Within PBE0-1/3, substitutional cadmium on the gallium site (4-fold site) in Ca2Ga2O5 (Ima2, #46) (25% Cd) (remark: doubtful: the run may have ended in a false, metastable or unconverged electronic or spin state) is found to have a calculated widest gap near the Fermi level of 3.300 eV and a calculated gap between filled and empty levels of 0.000 eV.
Within HSE06, substitutional titanium on the yttrium site (site 2 of 2) in La3Y2ScO9 (Cm, #8) (1 in 4) is found to have a calculated widest gap near the Fermi level of 2.951 eV, a calculated gap between filled and empty levels of 1.931 eV, a net spin moment of the cell of 1 μB and a largest spin moment on one atom of 0.641 μB.
NaYPO4F (C2/m, #12) was studied in DD-RSH-CAM, where its calculated widest gap near the Fermi level equals 10.07 eV and its calculated gap between filled and empty levels equals 10.07 eV.
Zn2SeTe (Cm) was studied in PBEsol, where its calculated widest gap near the Fermi level equals 0.894 eV and its calculated gap between filled and empty levels equals 0.894 eV. When ZnSe0.5Te0.5 (alloy, F-43m) is measured, the band gap is 2.3 eV.
Mg5ZnO6 (P4/mmm, #123) was studied in DSH, where its calculated widest gap near the Fermi level equals 6.728 eV and its calculated gap between filled and empty levels equals 6.728 eV.
A neutral aluminum-on-arsenic antisite defect (site 5 of 6) in Al7PAs6 (R3m, #160) (42-atom cell) was studied in HSE03 (remark: doubtful: the moment doesn't fit the electron count, so bands are partly filled on this k-mesh), where its calculated widest gap near the Fermi level equals 0.289 eV, its calculated gap between filled and empty levels equals 0.000 eV, its net spin moment of the cell equals 1 μB and its largest spin moment on one atom equals 0.085 μB.
Within r2SCAN+D3(BJ), Y2Sc3AlN6 (C2) is found to have a calculated widest gap near the Fermi level of 0.706 eV and a calculated gap between filled and empty levels of 0.706 eV.
Substitutional germanium on the bismuth site in a sheet of BiSb3S3Te3 (1 in 4) was studied in LDA, where its calculated widest gap near the Fermi level equals 0.416 eV and its calculated gap between filled and empty levels equals 0.000 eV.
Si5GeSn4 (C2, #5) was studied in HISS, where its calculated widest gap near the Fermi level equals 0.780 eV and its calculated gap between filled and empty levels equals 0.780 eV.
Within HSE06, a neutral tellurium interstitial in KInTe2 (I4/mcm, #140) (32-atom cell) is found to have a calculated widest gap near the Fermi level of 1.704 eV and a calculated gap between filled and empty levels of 1.704 eV.
Substitutional bismuth on the germanium site in Mg8SiGe3 (Pm-3m, #221) (1 in 6) was studied in HSE06, where its calculated widest gap near the Fermi level equals 0.224 eV and its calculated gap between filled and empty levels equals 0.000 eV.
Within SOGGA11, substitutional indium on the titanium site in ramsdellite titanium dioxide (Pnma, #62) (1 in 8) is found to have a calculated widest gap near the Fermi level of 2.354 eV and a calculated gap between filled and empty levels of 0.222 eV. In experiments on undoped TiO2 (anatase, I41/amd), the band gap is 3.21 eV (indirect).
Within LDA, a neutral vacant germanium site (site 3 of 3) in SnGe3Te4 (Pm, #6) (32-atom cell) is found to have a calculated widest gap near the Fermi level of 0.435 eV and a calculated gap between filled and empty levels of 0.000 eV.
Substitutional chlorine on the iodine site (site 1 of 4) in Rb2FeI4 (P21, #4) (1 in 16) was studied in r2SCAN+rVV10, where its calculated widest gap near the Fermi level equals 0.903 eV and its calculated gap between filled and empty levels equals 0.855 eV.
A neutral interstitial hydrogen atom in RbYIn2Cl6 (R3, #146) (30-atom cell) was studied in r2SCAN, where its calculated widest gap near the Fermi level equals 1.885 eV and its calculated gap between filled and empty levels equals 0.803 eV.
Within HSE06, In5Ga3P4As4 (R3m, #160) is found to have a calculated widest gap near the Fermi level of 0.695 eV and a calculated gap between filled and empty levels of 0.695 eV.
Within r2SCAN, Ba3InSe4Cl (I4/mcm) is found to have a calculated widest gap near the Fermi level of 2.848 eV and a calculated gap between filled and empty levels of 2.848 eV.
VP2O7 (P21, #4) was studied in SOGGA, where its calculated widest gap near the Fermi level equals 1.671 eV and its calculated gap between filled and empty levels equals 0.000 eV.
Bi3Sb9Se10Cl2Te6 (P1, #1) (middle pair) was studied in HSE06+D3(BJ), where its calculated widest gap near the Fermi level equals 0.614 eV and its calculated gap between filled and empty levels equals 0.000 eV.
HgZn5Se6 (P1, #1) was studied in HSE06, where its calculated widest gap near the Fermi level equals 1.705 eV and its calculated gap between filled and empty levels equals 1.705 eV.
Within PBEsol+U, V substituting for Mo (site 1 of 2) in LiAlMo2O8 (P-1) (1 in 8) is found to have a calculated widest gap near the Fermi level of 3.218 eV and a calculated gap between filled and empty levels of 0.290 eV.
Y6RuI10 (P-1) was studied in HSE06, where its calculated widest gap near the Fermi level equals 1.652 eV and its calculated gap between filled and empty levels equals 0.705 eV.
MgCd2Zn3O6 (Pm, #6) was studied in HSE06, where its calculated widest gap near the Fermi level equals 1.840 eV and its calculated gap between filled and empty levels equals 1.840 eV.
Within HSE06, substitutional niobium on the selenium site in CuSeO4 (copper selenate) (C2/c, #15) (1 in 6) (remark: doubtful) is found to have a calculated widest gap near the Fermi level of 2.655 eV.